Computed values

Crystal & System & Functional & Remark & Result \\
\hline
the reaction MoO2Br2* + SiI3* → MoO2Br* + SiBrI3* on Si-terminated tetragonal MoSi2(112) & - & harmonic transition-state theory on optB88-vdW//rev-vdW-DF2 & the same calculation in rev-vdW-DF2 missed its lab check on barriers; further bonds break past the saddle & log10 of the forward rate constant in s⁻¹ at 200 °C, per site at unit coverages 7.1; log10 of the forward rate constant in s⁻¹ at 300 °C, per site at unit coverages 8.2; log10 of the forward rate constant in s⁻¹ at 400 °C, per site at unit coverages 9.0 \\
loss of one Cl atom from adsorbed SiClI to the surface, forming SiI* and Cl*, on Si-terminated Mo3Si(110) & - & harmonic transition-state theory on RPBE//rev-vdW-DF2 & - & decadic logarithm of the forward rate coefficient in s⁻¹ at 200 °C 6.9; decadic logarithm of the forward rate coefficient in s⁻¹ at 300 °C 7.9; decadic logarithm of the forward rate coefficient in s⁻¹ at 400 °C 8.6; log10 of the reverse rate constant in s⁻¹ at 300 °C, per site at unit coverages 8.6 \\
the reaction CHCOH* → CCOH* + H* on Ru(10-15) & - & harmonic transition-state theory on r2SCAN+rVV10//rev-vdW-DF2 & the same calculation in rev-vdW-DF2 missed its lab check on barriers & decadic logarithm of the forward rate coefficient in s⁻¹ at 200 °C 12.0; decadic logarithm of the forward rate coefficient in s⁻¹ at 300 °C 12.2; decadic logarithm of the forward rate coefficient in s⁻¹ at 400 °C 12.4; log10 of the reverse rate constant in s⁻¹ at 300 °C, per site at unit coverages 6.6; log₁₀ of the surface reaction probability per collision from the gas phase at 300 °C 0.0 \\
SiCl3CH2CHCH2* → SiCl2CH2CHCH2* + Cl* step on the Si-terminated PtSi(011) slab (axes b < a < c) & - & harmonic transition-state theory on optB88-vdW//rev-vdW-DF2 & the same calculation in rev-vdW-DF2 missed its lab check on barriers & decadic logarithm of the forward rate coefficient in s⁻¹ at 200 °C 2.8; decadic logarithm of the forward rate coefficient in s⁻¹ at 300 °C 4.6; decadic logarithm of the forward rate coefficient in s⁻¹ at 400 °C 5.9; log10 of the reverse rate constant in s⁻¹ at 300 °C, per site at unit coverages -3.6; log₁₀ of the surface reaction probability per collision from the gas phase at 300 °C -0.1 \\
TaI* + H* → Ta* + HI* on the silicon-terminated (10-12) surface of TaSi2 & - & harmonic transition-state theory on optB88-vdW//rev-vdW-DF2 & the same calculation in rev-vdW-DF2 missed its lab check on barriers & log10 of the forward rate constant in s⁻¹ at 200 °C, per site at unit coverages -15.1; log10 of the forward rate constant in s⁻¹ at 300 °C, per site at unit coverages -10.1; log10 of the forward rate constant in s⁻¹ at 400 °C, per site at unit coverages -6.6; log10 of the reverse rate constant in s⁻¹ at 300 °C, per site at unit coverages 11.9 \\
CHCHCHCHC(a) → CHCHCCHC(a) + H(a) on the Co(0001) facet & - & harmonic transition-state theory on optB88-vdW//rev-vdW-DF2 & the same calculation in rev-vdW-DF2 missed its lab check on barriers & decadic logarithm of the forward rate coefficient in s⁻¹ at 200 °C 7.5; decadic logarithm of the forward rate coefficient in s⁻¹ at 300 °C 8.5; decadic logarithm of the forward rate coefficient in s⁻¹ at 400 °C 9.2; log10 of the reverse rate constant in s⁻¹ at 300 °C, per site at unit coverages 8.7 \\
the reaction N2* → 2 N* on Rh(111) precovered with 4.0 NH per nm² & 1.01 nm² cell & harmonic transition-state theory on optB88-vdW//rev-vdW-DF2 & the same calculation in rev-vdW-DF2 missed its lab check on clean surfaces' barriers & decadic logarithm of the forward rate coefficient in s⁻¹ at 200 °C -14.3; decadic logarithm of the forward rate coefficient in s⁻¹ at 300 °C -9.7; decadic logarithm of the forward rate coefficient in s⁻¹ at 400 °C -6.5; log10 of the reverse rate constant in s⁻¹ at 300 °C, per site at unit coverages -8.7; log10 of the unblocked reaction probability per gas-surface encounter at 300 °C (no blocking by the layer) -20.6 \\
the reaction BH* → B* + H* on Mo(111) & - & harmonic transition-state theory on optB88-vdW//rev-vdW-DF2 & the same calculation in rev-vdW-DF2 missed its lab check on barriers & decadic logarithm of the forward rate coefficient in s⁻¹ at 200 °C 7.4; decadic logarithm of the forward rate coefficient in s⁻¹ at 300 °C 8.2; decadic logarithm of the forward rate coefficient in s⁻¹ at 400 °C 8.8; log10 of the reverse rate constant in s⁻¹ at 300 °C, per site at unit coverages 8.5 \\
the reaction Ti(NH3)Br* → Ti(HBr)(NH2)* on N/Ti-terminated TiN(100) & - & harmonic transition-state theory on optB88-vdW//rev-vdW-DF2 & the same calculation in rev-vdW-DF2 missed its lab check on barriers; a lower path, on which other bonds change too, may exist & decadic logarithm of the forward rate coefficient in s⁻¹ at 200 °C -11.7; decadic logarithm of the forward rate coefficient in s⁻¹ at 300 °C -7.4; decadic logarithm of the forward rate coefficient in s⁻¹ at 400 °C -4.4; log10 of the reverse rate coefficient in s⁻¹ at 300 °C 3.8 \\
loss of one H atom from adsorbed H2O to the Ir(111) surface, leaving OH* and H*, at a fluorine precoverage of 13.6 atoms per nm² & lateral cell area: 1.03 nm² & harmonic transition-state theory on r2SCAN+rVV10//rev-vdW-DF2 & the same calculation in rev-vdW-DF2 missed its lab check on clean surfaces' barriers & decadic logarithm of the forward rate coefficient in s⁻¹ at 200 °C -7.6; decadic logarithm of the forward rate coefficient in s⁻¹ at 300 °C -3.9; decadic logarithm of the forward rate coefficient in s⁻¹ at 400 °C -1.3; log10 of the reverse rate constant in s⁻¹ at 300 °C, per site at unit coverages 7.6 \\
reaction Al(C2H5)3* → Al(C2H5)2* + C2H5* on Al/Ni-terminated NiAl(110) precovered with 6.4 CO per nm² & lateral cell area: 0.94 nm² & harmonic transition-state theory on rev-vdW-DF2 & this method missed its lab check on clean surfaces' barriers; the saddle has no imaginary mode on a rigid slab; may be too fast, as any rise to the separated fragments isn't counted & decadic logarithm of the forward rate coefficient in s⁻¹ at 200 °C 7.5; decadic logarithm of the forward rate coefficient in s⁻¹ at 300 °C 8.0; decadic logarithm of the forward rate coefficient in s⁻¹ at 400 °C 8.4; log10 of the unblocked reaction probability per gas-surface encounter at 300 °C (no blocking by the layer) -4.1 \\
the reaction N(CH3)3* → CH3N(CH2)CH3* + H* on Al-terminated RuAl(100) & - & harmonic transition-state theory on RPBE//rev-vdW-DF2 & - & decadic logarithm of the forward rate coefficient in s⁻¹ at 200 °C -2.0; decadic logarithm of the forward rate coefficient in s⁻¹ at 300 °C 0.5; decadic logarithm of the forward rate coefficient in s⁻¹ at 400 °C 2.3; log10 of the reverse rate constant in s⁻¹ at 300 °C, per site at unit coverages -0.7; log₁₀ of the surface reaction probability per collision from the gas phase at 300 °C -15.5 \\